Calculated properties

Within SevenNet-l3i5 (machine-learned potential), trigonal Hf₂N₄Zr₃ (P3̄m1) (remark: without LO-TO splitting) is found to have a highest optical phonon frequency at Γ of 528 cm^-1.